Simulation summary

Task: estimate the PBEsol result for Ga$_{Sn}$ in orthorhombic SnGeSi$_{2}$O$_{8}$ (space group Immm, no. 71) (1/4 substitution).
Answer: substitution energy E$_{sub}$ 0.34 eV

Task: estimate the PBE result for Sb$_{Si}$ in beta-tin silicon (space group I4$_{1}$/amd, no. 141) (1/48 substitution) (remark: doubtful: it includes the strain energy of another functional's geometry).
Answer: substitution energy E$_{sub}$ 0.79 eV

Q: What does r2SCAN+D3(BJ) give for Al$_{Si}$ in orthorhombic silicon disulfide (1/16 substitution)?
A: The substitution energy E$_{sub}$ is 0.30 eV.

Task: estimate the PET-OMAD-S (machine-learned potential) result for Ge substituting for Ga (site 4 of 4) in Ga2BP3 (space group Pm) (1 in 8).
Answer: substitution energy E$_{sub}$ 0.67 eV

Q: What does WC give for Ca$_{Na}$ in Cs$_{2}$NaInF$_{6}$ double perovskite (1/4 substitution) (remark: doubtful: it includes the strain energy of another functional's geometry)?
A: The substitution energy E$_{sub}$ is -0.71 eV.

Task: estimate the r²SCAN result for Hg$_{Al}$ (site 4 of 5) in trigonal WMoAl$_{10}$ (space group P312, no. 149) (1/30 substitution) (remark: doubtful: it includes the strain energy of another functional's geometry).
Answer: substitution energy E$_{sub}$ 1.80 eV

Q: What does PBEsol give for Ag$_{Cd}$ (next to 3 Se and 1 Te) in trigonal Cd$_{3}$Hg$_{3}$Se$_{2}$Te$_{4}$ (space group P3m1, no. 156) (1/9 substitution)?
A: The substitution energy E$_{sub}$ is 1.29 eV.

Task: estimate the PBEsol result for As substituting for Te in CdHgTe2 (space group P-4m2) (1 in 16).
Answer: substitution energy E$_{sub}$ 1.03 eV

Task: estimate the PBEsol result for O$_{N}$ (next to 3 Ga and 3 Y) in trigonal YScGaN$_{3}$ (space group P3m1, no. 156) (-3% biaxial strain in the (0001) plane, 1/12 doping) (remark: doubtful: it includes the strain energy of another functional's geometry).
Answer: substitution energy E$_{sub}$ -2.91 eV

Task: estimate the r2SCAN+D3(BJ) result for As$_{Te}$ in trigonal tellurium (Te) (space group P3$_{1}$21, no. 152) (1/27 substitution) (remark: doubtful: it includes the strain energy of another functional's geometry).
Answer: substitution energy E$_{sub}$ 0.46 eV

Q: What does PET-OMat-S (machine-learned potential) give for Ti$_{Sc}$ (site 1 of 3) in monoclinic YSc$_{2}$N$_{3}$ (space group C2/m, no. 12) (1/8 substitution)?
A: The substitution energy E$_{sub}$ is 0.47 eV.

Task: estimate the rev-vdW-DF2 result for Co$_{Cr}$ in tetragonal iron chromium sulfide (FeCr$_{2}$S$_{4}$) (space group I4$_{1}$/amd, no. 141) (1/8 substitution) (remark: doubtful: it includes the strain energy of another functional's geometry).
Answer: substitution energy E$_{sub}$ 0.76 eV

Q: What does MACE-MPA-0+D3(BJ) (machine-learned potential) give for Al$_{Ge}$ in orthorhombic magnesium germanium phosphide (MgGeP$_{2}$) (space group Pna2$_{1}$, no. 33) (1/8 substitution)?
A: The substitution energy E$_{sub}$ is -0.78 eV.

Task: estimate the PBEsol result for Ag$_{Zn}$ (site 3 of 4) in orthorhombic MgZn$_{7}$O$_{8}$ (space group Amm2, no. 38) (1/14 substitution).
Answer: substitution energy E$_{sub}$ 3.92 eV

Task: estimate the PBE+D3(BJ) result for I$_{Se}$ (next to 3 Sn) in trigonal ZrSn$_{3}$Se$_{8}$ (space group P$\bar{3}$m1, no. 164) (1/24 substitution).
Answer: substitution energy E$_{sub}$ -0.46 eV

Q: What does r²SCAN give for Bi$_{Pb}$ in rhombohedral PbSnSSe (space group R3m, no. 160) (1/7 substitution) (remark: doubtful: it includes the strain energy of another functional's geometry)?
A: The substitution energy E$_{sub}$ is 1.28 eV.